{"formula": "amorphous HfO2 layer between (001)-oriented TiN electrodes with an additional 5.2 oxygen atoms per square nanometre", "case": "Hf atom (bonded to 6 O at 2.00 to 2.31 Å and 1 F at 2.08 Å; bonded to the added F; 3.2 Å into the amorphous HfO2 from the electrode's outer plane) at interstitial F (2.5 Å into the amorphous HfO2 from the electrode's outer plane) in a stack", "xc": "r2SCAN ΔSCF", "remark": "atoms' shifts narrowly missed their lab check; one small model of the interface; the stack has a lower, rebuilt form; includes a wider rearrangement of the stack; atoms move off their sites; the frozen core made Hf's shifts 21% too large in test molecules", "Hf 4f core-level shift relative to the same atom in the defect-free structure [eV]": 0.01}
{"formula": "HfO2/SiO2 (Al-doped) on Si(001)", "case": "Hf atom (bonded to 6 O at 1.95 to 2.80 Å; 4.8 Å into the amorphous HfO2 from the SiO2/HfO2 interface nearest the channel's lower face) in a stack", "xc": "r2SCAN ΔSCF on HSE06 geometries", "remark": "atoms' shifts narrowly missed their lab check; one small model of the interface; a final state kept from drawing electrons into an empty level; the frozen core made Hf's shifts 21% too large in test molecules", "Hf 4f binding energy shift relative to the average inside the amorphous HfO2 [eV]": -0.16}
{"formula": "m-HfO2(001) on a-SiO2", "case": "Hf atom (bonded to 7 O at 1.93 to 2.63 Å and 1 H at 1.96 Å; bonded to the added H; 1.3 Å into the monoclinic HfO2 from the interface) at interstitial H (charge -1; 1.2 Å into the monoclinic HfO2 from the interface) in a stack", "xc": "r2SCAN ΔSCF on HSE06 geometries", "remark": "atoms' shifts narrowly missed their lab check; one small model of the interface; the frozen core made Hf's shifts 21% too large in test molecules", "Hf 4f binding energy shift with respect to the average peak position within the monoclinic HfO2 without the defect [eV]": -0.73}
{"formula": "m-hafnia", "case": "interstitial Rh atom (Rh_i), charge +3, atom: Hf with 7 O at 2.03 to 2.29 Å and 1 Rh at 2.59 Å, 2.6 Å from the defect", "xc": "PBEsol ΔSCF on r2SCAN geometries", "remark": "such values missed their lab check, which had only other elements; the frozen core may make Hf's shifts 10 to 20% too large", "Hf 4f binding energy shift with respect to the pristine bulk [eV]": 0.45}
{"formula": "HfO2 on InGa3Zn2O8 (both amorphous)", "case": "Hf atom (bonded to 7 O at 2.03 to 2.28 Å; 0.2 Å into the amorphous HfO2 from the interface) in a stack", "xc": "HSE06 ΔSCF", "remark": "atoms' shifts narrowly missed their lab check; one small model of the interface; the frozen core made Hf's shifts 21% too large in test molecules", "Hf 4f binding energy shift relative to the average inside the amorphous HfO2 [eV]": -0.48}
{"formula": "HfO2 on InGaZn4O7 (both amorphous)", "case": "Hf atom (bonded to 5 O at 2.00 to 2.29 Å and 1 F at 2.12 Å; bonded to the added F; 0.4 Å into the amorphous HfO2 from the interface) at an O vacancy with added F (charge +1; 0.3 Å into the amorphous InGaZn4O7 from the interface) in a stack", "xc": "r2SCAN ΔSCF on HSE06 geometries", "remark": "atoms' shifts narrowly missed their lab check; one small model of the interface; the frozen core made Hf's shifts 21% too large in test molecules", "Hf 4f CLS vs. mean BE inside defect-free a-HfO2 [eV]": 0.49}
{"formula": "HfO2 on Ge(001)", "case": "Hf atom (bonded to 7 O at 2.03 to 2.20 Å; 5.4 Å into the amorphous HfO2 from the interface) in a stack", "xc": "PBEsol ΔSCF on HSE06 geometries", "remark": "atoms' shifts narrowly missed their lab check; one small model of the interface; the frozen core made Hf's shifts 21% too large in test molecules", "Hf 4f binding energy shift relative to the average inside the amorphous HfO2 [eV]": -0.31, "initial-state ΔBE(Hf 4f) vs. mean line in the a-HfO2 interior [eV]": -0.34, "final-state screening component of the Hf 4f XPS shift from the mean line in the bulk-like region of the amorphous HfO2 [eV]": 0.03}
{"formula": "amorphous HfO2 between Pt(111) electrodes", "case": "Hf atom (bonded to 7 O at 2.06 to 2.27 Å; 5.5 Å into the amorphous HfO2 from the electrode's outer plane) in a stack", "xc": "r2SCAN ΔSCF", "remark": "atoms' shifts narrowly missed their lab check; one small model of the interface; the stack has a lower, rebuilt form; the shift's zero is unsure by a few tenths of an eV; the frozen core made Hf's shifts 21% too large in test molecules", "Hf 4f XPS chemical shift referenced to the average binding energy of amorphous HfO2 sites 3 to 5.5 Å from the metal [eV]": -0.21}
{"formula": "non-crystalline HfO2 on top of a single MoS2 monolayer", "case": "Hf atom (bonded to 6 O at 2.05 to 2.23 Å; 2.4 Å from the defect's centre; 5.5 Å into the amorphous HfO2 from the interface) at an O vacancy (charge +2; 6.1 Å into the amorphous HfO2 from the interface) in a stack", "xc": "HSE06 ΔSCF on HSE06+D3(BJ) geometries", "remark": "atoms' shifts narrowly missed their lab check; one small model of the interface; includes a wider rearrangement of the stack; the frozen core made Hf's shifts 21% too large in test molecules", "Hf 4f core-level shift relative to the same atom in the defect-free structure [eV]": 0.82}
{"formula": "La2O3 on HfO2 (both amorphous)", "case": "Hf atom (bonded to 6 O at 2.03 to 2.21 Å; 5.7 Å into the amorphous HfO2 from the interface) in a stack", "xc": "HSE06 ΔSCF", "remark": "atoms' shifts narrowly missed their lab check; one small model of the interface; the frozen core made Hf's shifts 21% too large in test molecules", "Hf 4f binding energy shift relative to the average inside the amorphous HfO2 [eV]": 0.01}
{"formula": "HfO2 on GaAs(001) with Ga termination", "case": "Hf atom (bonded to 6 O at 2.02 to 2.19 Å; 6.1 Å into the amorphous HfO2 from the interface) in a stack", "xc": "r2SCAN ΔSCF on HSE06 geometries", "remark": "atoms' shifts narrowly missed their lab check; one small model of the interface; the frozen core made Hf's shifts 21% too large in test molecules", "Hf 4f binding energy shift relative to the average inside the amorphous HfO2 [eV]": -0.04}
{"formula": "HZO (HfZrO4)", "sg": "Pc", "case": "interstitial H atom adjacent to Al replacing Zr (H_i–Al_Zr), polar orthorhombic phase, Hf and Zr in alternate (001) planes, charge -2, atom: Hf with 1 H at 1.99 Å and 7 O at 2.03 to 2.36 Å, 2.0 Å from the defect", "xc": "r2SCAN ΔSCF", "remark": "such values missed their lab check, which had only other elements; the frozen core may make Hf's shifts 10 to 20% too large", "Hf 4f binding energy shift with respect to the pristine bulk [eV]": -0.49, "initial-state contribution to the Hf 4f core-level shift relative to the perfect crystal [eV]": -0.36, "final-state relaxation contribution to the Hf 4f BE shift from the perfect-lattice value [eV]": -0.13}
{"formula": "monoclinic HfO2(001) between Ti3AlC(001) electrodes", "case": "Hf atom (bonded to 5 O at 1.97 to 2.29 Å and 1 N at 2.75 Å; bonded to the added N; 2.7 Å into the monoclinic HfO2(001) from the electrode's outer plane) at interstitial N (0.4 Å outside the electrode's outer plane) in a stack", "xc": "PBEsol ΔSCF on r2SCAN geometries", "remark": "atoms' shifts narrowly missed their lab check; one small model of the interface; the stack's own moments are left out; without the defect, a final state screened by an electron from the metal, up to 1 eV under the poorly screened one; a final state screened by an electron from the metal, up to 1 eV under the poorly screened one; the frozen core made Hf's shifts 21% too large in test molecules", "Hf 4f core-level shift relative to the same atom in the defect-free structure [eV]": 0.26, "initial-state Hf 4f binding energy shift relative to the same atom in the defect-free structure [eV]": 0.13, "Hf 4f ΔBE, final-state part (with defect minus without, same atom) [eV]": 0.13}
{"formula": "non-crystalline HfO2 on top of a single WS2 monolayer", "case": "Hf atom (bonded to 8 O at 2.06 to 2.30 Å; 5.7 Å into the amorphous HfO2 from the interface) in a stack", "xc": "PBEsol ΔSCF on HSE06+D3(BJ) geometries", "remark": "atoms' shifts narrowly missed their lab check; one small model of the interface; the frozen core made Hf's shifts 21% too large in test molecules", "Hf 4f binding energy shift relative to the average inside the amorphous HfO2 [eV]": 0.05, "initial-state ΔBE(Hf 4f) vs. mean line in the a-HfO2 interior [eV]": 0.07, "final-state screening component of the Hf 4f XPS shift from the mean line in the bulk-like region of the amorphous HfO2 [eV]": -0.02}
{"formula": "amorphous HfO2 on amorphous Al2O3", "case": "Hf atom (bonded to 5 O at 2.03 to 2.31 Å; 2.1 Å from the defect's centre; 2.8 Å into the amorphous HfO2 from the interface) at an O vacancy (charge -1; spin moment 1 μB; 1.7 Å into the amorphous HfO2 from the interface) in a stack", "xc": "PBEsol ΔSCF on HSE06 geometries", "remark": "atoms' shifts narrowly missed their lab check; one small model of the interface; the mean of any spin-split line; includes a wider rearrangement of the stack; the frozen core made Hf's shifts 21% too large in test molecules", "Hf 4f CLS vs. mean BE inside defect-free a-HfO2 [eV]": -0.93}
{"formula": "(001)Si/HfO2 structure", "case": "Hf atom (bonded to 8 O at 2.03 to 2.81 Å; 3.0 Å into the amorphous HfO2 from the interface) in a stack", "xc": "r2SCAN ΔSCF on HSE06 geometries", "remark": "atoms' shifts narrowly missed their lab check; one small model of the interface; the frozen core made Hf's shifts 21% too large in test molecules", "Hf 4f binding energy shift relative to the average inside the amorphous HfO2 [eV]": -0.01}
{"formula": "HfO2 on InGaZnO4 (both amorphous)", "case": "Hf atom (bonded to 6 O at 1.98 to 2.27 Å; 2.5 Å into the amorphous HfO2 from the interface) in a stack", "xc": "HSE06 ΔSCF", "remark": "atoms' shifts narrowly missed their lab check; one small model of the interface; the frozen core made Hf's shifts 21% too large in test molecules", "Hf 4f binding energy shift relative to the average inside the amorphous HfO2 [eV]": 0.12}
{"formula": "a-HfO2 between ruthenium (0001) contacts", "case": "Hf atom (bonded to 5 O at 2.09 to 2.21 Å and 1 Ru at 2.69 Å; 2.5 Å into the amorphous HfO2 from the electrode's outer plane) in a stack", "xc": "LAK ΔSCF on r2SCAN geometries", "remark": "atoms' shifts narrowly missed their lab check; one small model of the interface; the stack has a lower, rebuilt form; the shift's zero is unsure by a few tenths of an eV; the frozen core made Hf's shifts 21% too large in test molecules", "Hf 4f XPS chemical shift referenced to the average binding energy of amorphous HfO2 sites 3 to 5.5 Å from the metal [eV]": -0.41}
{"formula": "o-phase Hf0.5Zr0.5O2 MIM stack with TiN(111) as both electrodes", "case": "Hf atom (bonded to 5 O at 2.07 to 2.56 Å and 1 N at 2.14 Å; bonded to the added N; 2.7 Å into the orthorhombic Hf0.5Zr0.5O2 from the electrode's outer plane that the polarization points away from) at N on O's site (1.4 Å outside the electrode's outer plane that the polarization points away from) in a stack", "xc": "r2SCAN ΔSCF", "remark": "atoms' shifts narrowly missed their lab check; one small model of the interface; the stack's own moments are left out; without the defect, a final state screened by an electron from the metal, up to 1 eV under the poorly screened one; a final state screened by an electron from the metal, up to 1 eV under the poorly screened one; the frozen core made Hf's shifts 21% too large in test molecules", "Hf 4f core-level shift relative to the same atom in the defect-free structure [eV]": -0.19}
{"formula": "Hf0.5Zr0.5O2/SiO2 on Si(001)", "case": "Hf atom (bonded to 5 O at 1.89 to 2.17 Å; 2.8 Å into the amorphous Hf0.5Zr0.5O2 from the SiO2/Hf0.5Zr0.5O2 interface nearest the channel's lower face) in a stack", "xc": "HSE06 ΔSCF", "remark": "atoms' shifts narrowly missed their lab check; one small model of the interface; a final state kept from drawing electrons into an empty level; the frozen core made Hf's shifts 21% too large in test molecules", "Hf 4f binding energy shift relative to the average inside the amorphous Hf0.5Zr0.5O2 [eV]": 0.03}
{"formula": "orthorhombic-phase (100) Hf0.5Zr0.5O2 on top of a-SiO2", "case": "Hf atom (bonded to 6 O at 2.07 to 2.32 Å; 1.9 Å from the defect's centre; 1.4 Å into the orthorhombic Hf0.5Zr0.5O2 from the interface) at an O vacancy (charge 0; 0.4 Å into the orthorhombic Hf0.5Zr0.5O2 from the interface) in a stack", "xc": "PBEsol ΔSCF on HSE06 geometries", "remark": "atoms' shifts narrowly missed their lab check; one small model of the interface; the alloy is an ordered stand-in; the frozen core made Hf's shifts 21% too large in test molecules", "Hf 4f core-level shift relative to the same atom in the defect-free structure [eV]": -0.48, "initial-state Hf 4f binding energy shift relative to the same atom in the defect-free structure [eV]": 0.01, "Hf 4f ΔBE, final-state part (with defect minus without, same atom) [eV]": -0.49}
{"formula": "non-crystalline HfO2 on top of a single WSe2 monolayer", "case": "Hf atom (bonded to 6 O at 1.98 to 2.32 Å; 4.9 Å into the amorphous HfO2 from the interface) in a stack", "xc": "r2SCAN ΔSCF on HSE06+D3(BJ) geometries", "remark": "atoms' shifts narrowly missed their lab check; one small model of the interface; the frozen core made Hf's shifts 21% too large in test molecules", "Hf 4f binding energy shift relative to the average inside the amorphous HfO2 [eV]": -0.33}
{"formula": "Mo(110)/m-HfO2(010)/Mo(110) stack with 5.6 extra O atoms per nm²", "case": "Hf atom (bonded to 7 O at 2.01 to 2.24 Å; 3.2 Å into the monoclinic HfO2(010) from the electrode's outer plane) in a stack", "xc": "r2SCAN ΔSCF", "remark": "atoms' shifts narrowly missed their lab check; one small model of the interface; the shift's zero is unsure by a few tenths of an eV; the frozen core made Hf's shifts 21% too large in test molecules", "Hf 4f CLS vs. mean BE in m-HfO2(010) at 3–5.5 Å from the metal [eV]": -0.30}